{"formula": "cubic In5AgS8", "xc": "PET-OMAD-S (machine-learned potential)", "volume per atom [Å^3/atom]": 22.6}